ZrIrCo4 (space group F-43m), +0.5% uniaxial strain along [001] by PBEsol+SOC -> electronic density of states near the Fermi level (within about 0.2 eV) 1.276 states/eV per atom, highest spin magnetic moment among all atomic sites 1.428 μ_B, maximum magnitude of the site-projected orbital moment 0.100 μ_B
Hg3MgS4 (space group Amm2), +2.4% shear strain between [001] and [010] by HSE12 -> calculated minimum direct band gap 1.454 eV
trigonal AsAlNSb (space group P3m1), on the lattice of InAlNSb by BEEF-vdW -> R at 589 nm 43.77 %, n(589 nm) 2.737, imaginary part of the refractive index at 589 nm 2.346, n(193 nm) 1.228, imaginary part of the refractive index at 193 nm 2.164
rhombohedral Ga4B3As7 (space group R3) by HSE -> calculated minimum direct band gap 2.622 eV
monoclinic Cu2HgSiSeS2Te (space group Cm) by SevenNet-l3i5 (machine-learned potential) -> mean atomic volume 23 A^3/atom
tetragonal Eu2Zn7Al (space group P-4m2), +2% uniaxial strain along [110] by GGA-PBEsol (remark: doubtful) -> electronic density of states near the Fermi level (within about 0.2 eV) 1.211 states/eV per atom, elastic strain energy 1.529 meV/atom
V2Pb (space group I4/mmm), on the lattice of V2Sn by rSCAN -> electronic density of states near the Fermi level (within about 0.2 eV) 0.608 states/eV per atom, mean Fermi speed 3.089 10⁵ m/s
CsGeF3 (space group R3c) by LAK -> hole conductivity effective mass (directional harmonic mean) 1.240 m_0